{"formula": "Ni2ZnAl2", "sg": "P-3m1", "case": "neutral Va_{Al}, 30-atom cell", "xc": "LDA", "density of states within about 0.4 eV of the Fermi level [states/eV per atom]": 0.463}
{"formula": "Au5Ag", "sg": "P4/mmm", "case": "neutral N_{i}, 24-atom cell", "xc": "PBEsol", "density of states within about 0.4 eV of the Fermi level [states/eV per atom]": 0.334}
{"formula": "Hf4ZnGaN2", "sg": "P-6m2", "case": "neutral Zn vacancy, 32-atom cell", "xc": "r²SCAN", "density of states within about 0.4 eV of the Fermi level [states/eV per atom]": 0.372}
{"formula": "Ag3In", "sg": "I4/mmm", "xc": "PBEsol", "remark": "doubtful: the k-mesh, or the interpolation on it, may be too coarse", "density of states within about 0.4 eV of the Fermi level [states/eV per atom]": 0.300}
{"formula": "ScCoZn", "sg": "P31m", "case": "Pt_{Co} (next to 6 Sc and 3 Zn), 1 in 9", "xc": "r²SCAN+rVV10", "density of states within about 0.4 eV of the Fermi level [states/eV per atom]": 0.720}
{"formula": "Ni3Ti-type TiPt3", "case": "Li_{Pt} (site 2 of 2), 1 in 24", "xc": "PBEsol", "density of states within about 0.4 eV of the Fermi level [states/eV per atom]": 0.545}
{"formula": "TiNb2Si6", "sg": "C222", "case": "Al substituting for Si (next to 4 Nb, 9 Si and 1 Ti), 1 in 24", "xc": "HSE06", "density of states within about 0.4 eV of the Fermi level [states/eV per atom]": 0.220}
{"formula": "gadolinium tritelluride", "case": "Se_{Te} (6-fold site) in a sheet, 1 in 24", "xc": "HISS", "density of states within about 0.4 eV of the Fermi level [states/eV per atom]": 0.160, "net spin moment of the cell [μB]": 55.83, "largest spin moment on one atom [μB]": 7.088}
{"formula": "ZrIrCo4", "sg": "F-43m", "case": "neutral Va_{Ir}, 24-atom cell", "xc": "vdW-DF", "density of states within about 0.4 eV of the Fermi level [states/eV per atom]": 1.312, "spin polarisation near the Fermi level [%]": -53.58, "net spin moment of the cell [μB]": 22.51, "largest spin moment on one atom [μB]": 1.449}
{"formula": "CrZn6", "sg": "I4/mmm", "case": "In_{Zn} (site 1 of 2), 1 in 24", "xc": "PBEsol", "density of states within about 0.4 eV of the Fermi level [states/eV per atom]": 0.423, "spin polarisation near the Fermi level [%]": -6.81, "net spin moment of the cell [μB]": 0.412, "largest spin moment on one atom [μB]": 1.299}
{"formula": "Ti6V6Mn2Cu", "sg": "Fmmm", "xc": "BEEF-vdW", "density of states within about 0.4 eV of the Fermi level [states/eV per atom]": 1.272}
{"formula": "Ba3InSb2O9", "sg": "P-3m1", "case": "neutral Va_{O} (next to 1 In and 1 Sb), 45-atom cell", "xc": "r²SCAN", "density of states within about 0.4 eV of the Fermi level [states/eV per atom]": 0.063}
{"formula": "Sr3LaTaAl3O12", "sg": "Amm2", "case": "Sn_{Al} (site 2 of 2), 1 in 6", "xc": "HSE06", "density of states within about 0.4 eV of the Fermi level [states/eV per atom]": 0.249}
{"formula": "Te3As4", "sg": "R-3m", "case": "neutral Va_{As} (6-fold site), 49-atom cell", "xc": "r²SCAN+D3(BJ)", "remark": "doubtful", "density of states within about 0.4 eV of the Fermi level [states/eV per atom]": 0.271}
{"formula": "Cr2InS4", "sg": "I41/amd", "xc": "r²SCAN", "density of states within about 0.4 eV of the Fermi level [states/eV per atom]": 0.368, "spin polarisation near the Fermi level [%]": 73.82, "largest spin moment on one atom [μB]": 3.217}
{"formula": "CaLaRh4In2", "sg": "P-6m2", "case": "neutral Va_{Ca}, 32-atom cell", "xc": "r²SCAN+SOC", "density of states within about 0.4 eV of the Fermi level [states/eV per atom]": 0.725}
{"formula": "niobium diselenide", "sg": "P63/mmc", "case": "Bi_{Se} (site 2 of 2), 1 in 32", "xc": "rev-vdW-DF2", "remark": "doubtful: the cells may differ in a second way, such as a distortion that only some of them made, so their differences needn't come from the stated change", "density of states within about 0.4 eV of the Fermi level [states/eV per atom]": 0.625}
{"formula": "Mg3AuAg2", "sg": "P-3m1", "case": "neutral Va_{Mg} (next to 7 Ag and 1 Au), 36-atom cell", "xc": "MS-B86bl", "density of states within about 0.4 eV of the Fermi level [states/eV per atom]": 0.276}
{"formula": "TaTiCo5Ru", "sg": "Pmm2", "xc": "r²SCAN+rVV10", "density of states within about 0.4 eV of the Fermi level [states/eV per atom]": 1.233}
{"formula": "NbPt9Zn2", "sg": "P4/mmm", "case": "Li_{Zn}, 1 in 4", "xc": "r²SCAN+SOC", "density of states within about 0.4 eV of the Fermi level [states/eV per atom]": 0.633}
{"formula": "Ca2Pd3Sb", "sg": "P63/mmc", "case": "In_{Sb}, 1 in 6", "xc": "PBEsol", "density of states within about 0.4 eV of the Fermi level [states/eV per atom]": 0.474}
{"formula": "La2Pd4InAl", "sg": "P-3m1", "case": "Sn substituting for In, 1 in 4", "xc": "rSCAN", "density of states within about 0.4 eV of the Fermi level [states/eV per atom]": 0.536}
{"formula": "Hf8C3As2N3", "sg": "P-3m1", "case": "O substituting for N (site 1 of 2), 11.1% O", "xc": "r²SCAN", "density of states within about 0.4 eV of the Fermi level [states/eV per atom]": 0.211}
{"formula": "ScZn2Ga", "sg": "P4/mmm", "case": "Ge_{Ga}, 25% Ge", "xc": "PBEsol", "density of states within about 0.4 eV of the Fermi level [states/eV per atom]": 0.457}